First-principles data

DFT-LDA gives Sr2CaTi3O9 (#123) (at a pressure of 4.5 GPa) (remark: doubtful) a directional harmonic mean hole mass ⟨1/m_h*⟩⁻¹ of 1.103 m0.

r²SCAN predicts that wolframite-type magnesium tungstate (remark: doubtful) has a directional harmonic mean hole mass ⟨1/m_h*⟩⁻¹ of 3.693 m0.

GGA-PBE predicts that MgCdZnO3 (#156) (+0.75% axial strain in the [1-100] direction) (remark: doubtful) has a directional harmonic mean hole mass ⟨1/m_h*⟩⁻¹ of 1.114 m0.

r²SCAN predicts that RbGaO2 (#227) (remark: doubtful) has a directional harmonic mean hole mass ⟨1/m_h*⟩⁻¹ of 2.735 m0.

r²SCAN predicts that Na3ClI2 (#164) has a directional harmonic mean hole mass ⟨1/m_h*⟩⁻¹ of 0.931 m0.

GGA-PBEsol gives Ti2N2O (#9) (-3.6% isotropic strain within the (001) plane) (remark: doubtful) a directional harmonic mean hole mass ⟨1/m_h*⟩⁻¹ of 1.934 m0.

vdW-DF-C09 predicts that 21R-SiC (R3m) (+1.6% biaxial strain in the (0001) plane) has a directional harmonic mean hole mass ⟨1/m_h*⟩⁻¹ of 0.502 m0. Experimentally, unstrained SiC (α, hexagonal, P63mc) has a hole mass of 1 m_e.

PW91 gives Mg2ZrTiO6 (#123) (remark: doubtful) a directional harmonic mean hole mass ⟨1/m_h*⟩⁻¹ of 1.624 m0.

GGA-PBE gives YIn2GaO6 (#146) (+1% axial strain in the [1-100] direction) (remark: doubtful) a directional harmonic mean hole mass ⟨1/m_h*⟩⁻¹ of 1.859 m0.

GGA-PBEsol predicts that BaCl2 (barium chloride) (#62) (-1.5% isotropic strain within the (100) plane) has a directional harmonic mean hole mass ⟨1/m_h*⟩⁻¹ of 1.220 m0, an elastic strain energy of 2.555 meV/atom and an average in-plane stress (σ_xx + σ_yy)/2 (tensile > 0) of -0.935 GPa.

GGA-PBE gives Rb2SnF6 (P-3) (remark: doubtful) a directional harmonic mean hole mass ⟨1/m_h*⟩⁻¹ of 9.181 m0.

GGA-PBEsol predicts that ordered Ge0.25Si0.75O2 (#47) (ε_biax = +2.4% in the (001) plane, all other strains zero) has a directional harmonic mean hole mass ⟨1/m_h*⟩⁻¹ of 1.276 m0, an elastic strain energy of 21.98 meV/atom and an average in-plane stress (σ_xx + σ_yy)/2 (tensile > 0) of 17.41 GPa.

GGA-PBE predicts that Ge3Se2O4 (#5) (remark: doubtful) has a directional harmonic mean hole mass ⟨1/m_h*⟩⁻¹ of 1.586 m0.

revPBE+D3 gives RbKBrI (#123) (+2.4% isotropic strain within the (001) plane) a directional harmonic mean hole mass ⟨1/m_h*⟩⁻¹ of 1.606 m0, an elastic strain energy of 3.972 meV/atom and an average in-plane stress (σ_xx + σ_yy)/2 (tensile > 0) of 0.597 GPa.

GGA-PBEsol gives an isolated sheet of BiSBr (bismuth sulfobromide) (under an in-plane biaxial strain of -0.75%) (remark: doubtful: the k-points may have missed a band edge, or a crossing of bands) a directional harmonic mean hole mass ⟨1/m_h*⟩⁻¹ of 0.786 m0.

DFT-LDA gives Si5Ge7 (#5) (remark: doubtful) a directional harmonic mean hole mass ⟨1/m_h*⟩⁻¹ of 0.357 m0.

AM05 gives BaSr2Zr3O9 (#123) a directional harmonic mean hole mass ⟨1/m_h*⟩⁻¹ of 1.280 m0.

PBE+D3(BJ) gives ordered Sb2Se1.5Te1.5 (#31) (ε_biax = +1% in the (010) plane, all other strains zero) a directional harmonic mean hole mass ⟨1/m_h*⟩⁻¹ of 0.808 m0, an elastic strain energy of 1.570 meV/atom and an average in-plane stress (σ_xx + σ_yy)/2 (tensile > 0) of 0.892 GPa.

AM05 gives ordered Sr0.5Ba0.5H2 (#123) a directional harmonic mean hole mass ⟨1/m_h*⟩⁻¹ of 0.322 m0.

r²SCAN predicts that Y3Sc2BN6 (#156) has a directional harmonic mean hole mass ⟨1/m_h*⟩⁻¹ of 0.396 m0.

GFN1-xTB (tight binding) predicts that SiC3 (#44) (+1% axial strain in the [100] direction) has a directional harmonic mean hole mass ⟨1/m_h*⟩⁻¹ of 1.049 m0, an elastic strain energy of 1.319 meV/atom and a σ_uniaxial (tensile > 0) of 5.038 GPa.

mBJ gives Lu2ScAlO6 (#87) (at a pressure of 4 GPa) (remark: doubtful) a directional harmonic mean hole mass ⟨1/m_h*⟩⁻¹ of 1.545 m0.

GGA-PBE predicts that cristobalite-like boron phosphate (+1% axial strain in the [100] direction) (remark: doubtful) has a directional harmonic mean hole mass ⟨1/m_h*⟩⁻¹ of 3.845 m0.

PBEsol+D3 predicts that ordered Ga0.4Al0.6Sb (#8) (-3% isotropic strain within the (001) plane) has a directional harmonic mean hole mass ⟨1/m_h*⟩⁻¹ of 0.114 m0.

GLLB-SC gives ordered InCl0.5I0.5 (#38) (+2.4% isotropic strain within the (001) plane) a directional harmonic mean hole mass ⟨1/m_h*⟩⁻¹ of 0.359 m0.

GGA-PBE predicts that Ruddlesden-Popper strontium orthostannate (#139) (-2.4% isotropic strain within the (100) plane) has a directional harmonic mean hole mass ⟨1/m_h*⟩⁻¹ of 1.382 m0, an elastic strain energy of 14.40 meV/atom and an average in-plane stress (σ_xx + σ_yy)/2 (tensile > 0) of -6.396 GPa.

r²SCAN+rVV10 gives Sr3HfTi2O9 (P4/mmm) (+2.4% uniaxial strain along [001], other dimensions held) a directional harmonic mean hole mass ⟨1/m_h*⟩⁻¹ of 1.667 m0.

GGA-PBE predicts that InPO3 (#155) has a directional harmonic mean hole mass ⟨1/m_h*⟩⁻¹ of 1.180 m0.

vdW-DF-cx gives Ba2S3 (I41md) (+3% uniaxial strain along [001]) a directional harmonic mean hole mass ⟨1/m_h*⟩⁻¹ of 1.339 m0, an elastic strain energy of 4.511 meV/atom and a σ_uniaxial (tensile > 0) of 1.677 GPa.

r²SCAN predicts that TiSiC2 (#160) has a directional harmonic mean hole mass ⟨1/m_h*⟩⁻¹ of 1.368 m0.

r²SCAN+rVV10 predicts that Pb2ZrSnO6 (#107) has a directional harmonic mean hole mass ⟨1/m_h*⟩⁻¹ of 0.725 m0.

GGA-PBE predicts that GaVO4 (gallium vanadate) (#113) (remark: doubtful) has a directional harmonic mean hole mass ⟨1/m_h*⟩⁻¹ of 3.245 m0.